PBEsol run on TaPd2 (Immm), -2.25% uniaxial strain along [001], other dimensions held finished: softest optical mode frequency at q = 0 (negative if unstable) = 124.3 cm-1
PBEsol run on Cd3STe2 (Cmc21) finished: softest optical mode frequency at q = 0 (negative if unstable) = 30.48 cm-1, Tr(κL)/3 at 300 K = 3.830 W/m·K, isotropic average of the lattice thermal conductivity tensor at 300 K in the absence of isotopic disorder = 3.874 W/m·K
HSE06 run on Al2Ga3BAs6 (No. 156), +0.8% (0001) biaxial strain finished: softest optical mode frequency at q = 0 (negative if unstable) = 43.86 cm-1
PBEsol run on Sc2MgC (No. 166) finished: softest optical mode frequency at q = 0 (negative if unstable) = 91.42 cm-1, ρab (phonon-limited, 300 K) = 19.51 μΩ·cm, c-axis resistivity due to electron-phonon scattering at 300 K = 244.4 μΩ·cm, electron-phonon coupling constant λ = 0.250, electronic mean free path at T = 300 K = 6.552 nm
BLYP run on silver(II) oxide (No. 131) finished: softest optical mode frequency at q = 0 (negative if unstable) = 117.1 cm-1
PET-OMat-S (machine-learned potential) run on GaLiPdBa (No. 160), cell parameters taken from BaPdCuGa finished: softest optical mode frequency at q = 0 (negative if unstable) = 45.08 cm-1
r2SCAN run on Sn2PbMgTe4 (No. 10) finished: softest optical mode frequency at q = 0 (negative if unstable) = 14.21 cm-1
PBEsol run on CuPtTi4 (No. 123) finished: softest optical mode frequency at q = 0 (negative if unstable) = 94.60 cm-1
vdW-DF3-opt1 run on Pd7Cu (Fm-3m) finished: softest optical mode frequency at q = 0 (negative if unstable) = 94.59 cm-1
MACE-MPA-0 (machine-learned potential) run on W2Ni (I4/mcm) finished: softest optical mode frequency at q = 0 (negative if unstable) = 77.20 cm-1
MACE-MPA-0 (machine-learned potential) run on L12 Pt3Sn (Pm-3m), -0.5% biaxial strain in the (111) plane finished: softest optical mode frequency at q = 0 (negative if unstable) = 80.41 cm-1
r2SCAN run on SnHf2SiO8 (No. 35), cell parameters taken from Hf2SnTiO8 finished: softest optical mode frequency at q = 0 (negative if unstable) = 93.25 cm-1
MACE-MPA-0 (machine-learned potential) run on TiTa2Si3C6 (No. 156) finished: softest optical mode frequency at q = 0 (negative if unstable) = 47.14 cm-1
r2SCAN run on zinc hexafluorostannate (No. 148), -1.5% (0001) biaxial strain finished: softest optical mode frequency at q = 0 (negative if unstable) = 128.7 cm-1, relative permittivity εr (electronic contribution, averaged over directions) = 2.278, n_avg (long-wavelength limit, mean over directions) = 1.509, birefringence (ne − no) = 0.017
PBEsol run on MgRaPH (No. 156) finished: softest optical mode frequency at q = 0 (negative if unstable) = 124.0 cm-1, relative permittivity εr (electronic contribution, averaged over directions) = 7.984, n_avg (long-wavelength limit, mean over directions) = 2.826, birefringence (ne − no) = -0.085
PBEsol run on zinc metagermanate (No. 148), cell parameters taken from ZnHfO3 finished: softest optical mode frequency at q = 0 (negative if unstable) = 47.89 cm-1
r2SCAN run on CuLa2LiO2Se2 (No. 115), cell parameters taken from LiLa2CuO2S2 finished: softest optical mode frequency at q = 0 (negative if unstable) = 83.96 cm-1, relative permittivity εr (electronic contribution, averaged over directions) = 6.340, n_avg (long-wavelength limit, mean over directions) = 2.518
PBEsol run on Zn3MgS4 (No. 156), cell parameters taken from MgCd3S4 finished: softest optical mode frequency at q = 0 (negative if unstable) = 49.95 cm-1
PBEsol run on Zn2Ag2CaSrSi4 (No. 21) finished: softest optical mode frequency at q = 0 (negative if unstable) = 78.23 cm-1
PBEsol run on Zn3CdO4 (No. 115) finished: softest optical mode frequency at q = 0 (negative if unstable) = 63.24 cm-1, Tr(κL)/3 at 300 K = 14.87 W/m·K, basal-plane (⊥ c) lattice thermal conductivity at T = 300 K = 18.05 W/m·K, isotropic average of the lattice thermal conductivity tensor at 300 K in the absence of isotopic disorder = 15.79 W/m·K
HSE06 run on Sn2S5 (No. 12) finished: softest optical mode frequency at q = 0 (negative if unstable) = -354.9 cm-1
MACE-MPA-0 (machine-learned potential) run on ZnBaGe (No. 194), +2.4% biaxial (0001) strain at constant perpendicular cell length finished: softest optical mode frequency at q = 0 (negative if unstable) = 56.80 cm-1
PBEsol run on Ga2Al3PBi4 (R3m) finished: softest optical mode frequency at q = 0 (negative if unstable) = 25.04 cm-1
r2SCAN run on Ga2In3P4Sb (No. 8), [100]–[010] shear strain: +1.5% finished: softest optical mode frequency at q = 0 (negative if unstable) = 58.97 cm-1